Simulation summary

Formula & Case & Functional & Remark & Isotropic ⁶⁷Zn hyperfine coupling constant [MHz] & Principal ⁶⁷Zn HFCC (smallest in magnitude) [MHz] & ⁶⁷Zn HFC tensor principal value of intermediate magnitude [MHz] & Largest-magnitude principal value of the ⁶⁷Zn hyperfine tensor [MHz] \\
\hline
amorphous gallium zinc oxide with an atomic Ga:Zn ratio of 1:2 & Zn atom (neighbours O at 1.97, 2.07 and 2.08 Å; nearest metal Ga at 2.85 Å; 3.69 Å from the defect) with the most spin in its sphere at an O vacancy holding one H (charge 0; as H on metal; the missing O was bonded to 1 Ga and 3 Zn; nearest metals Ga at 1.7 Å, Zn at 2.0 Å, Zn at 2.8 Å, Zn at 3.1 Å and Ga at 3.5 Å) & HSE06 on r²SCAN geometries & not checked against measurements; a learned potential made the glass; the structure isn't a minimum in HSE06; it may ionize in a larger cell; the isotropic part lacks core polarization; this form is never the stable one in HSE06 & 723 & 714 & 714 & 741 \\
amorphous indium zinc oxide with an atomic In:Zn ratio of 2:1 & Zn atom (neighbours O at 1.92, 1.96 and 2.01 Å; nearest metal In at 2.73 Å; 1.93 Å from the defect) at an O vacancy with one H 2.6 Å away (charge 0; as H on metal; the missing O was bonded to 3 In and 1 Zn; the metals nearest to the vacant site are In at 1.8 Å, Zn at 1.9 Å, In at 2.2 Å, In at 2.7 Å and In at 3.4 Å) & HSE06 on r²SCAN geometries & not checked against measurements; a learned potential made the glass; the structure isn't a minimum in HSE06; it may ionize in a larger cell; the isotropic part lacks core polarization; this form is never the stable one in HSE06 & 146 & 133 & 139 & 165 \\
amorphous indium zinc oxide with an atomic In:Zn ratio of 1:5 & Zn atom (neighbours O at 1.87 and 1.98 Å; H at 1.75 Å; nearest metal Zn at 2.47 Å; 1.65 Å from the defect) at an O vacancy holding one H (charge 0; as H on metal; the missing O was bonded to 1 In and 3 Zn; nearest metals Zn at 1.7 Å, Zn at 2.0 Å, Zn at 2.2 Å, In at 2.7 Å and Zn at 3.2 Å) & r²SCAN & not checked against measurements; a learned potential made the glass; the isotropic part lacks core polarization & 121 & 109 & 110 & 145 \\
amorphous gallium zinc oxide with an atomic Ga:Zn ratio of 1:5 & Zn atom (neighbours O at 1.93, 1.95, 1.97 and 2.07 Å; nearest metal Zn at 2.71 Å; 3.67 Å from the defect) at an O vacancy holding one H (charge 0; as H on metal; the missing O was bonded to 4 Zn; nearest metals Zn at 1.8 Å, Zn at 1.9 Å, Zn at 2.1 Å, Zn at 2.4 Å and Zn at 3.6 Å) & LAK on r²SCAN geometries & not checked against measurements; a learned potential made the glass; the isotropic part lacks core polarization; this form is never the stable one in HSE06 & 12.5 & 12.0 & 12.3 & 13.3 \\
amorphous In-Ga-Zn oxide (In:Ga:Zn = 1:4:1) & Zn atom (neighbours O at 1.95, 1.99 and 2.07 Å; nearest metal Ga at 2.84 Å; 1.66 Å from the defect) at an O vacancy (charge +1; the missing O was bonded to 2 Ga and 1 Zn; nearest metals Ga at 1.7 Å, Zn at 1.7 Å, Ga at 2.9 Å, Ga at 3.1 Å and Ga at 3.3 Å) & LAK on r²SCAN geometries & not checked against measurements; a learned potential made the glass; the isotropic part lacks core polarization; this form is never the stable one in HSE06 & 81.0 & 72.0 & 78.0 & 92.0 \\